First-principles data

Q: What does DFT-HSE06 give for Tb2CoS2O14Te2 (P-1, #2)?
A: The high-frequency dielectric constant is 3.18, the optical refractive index is 1.78, the n_max − n_min is 0.101, the reflectance in the transparent region below the gap is 0.079 and the electronic polarizability αe is 28.9 Å³ per formula unit.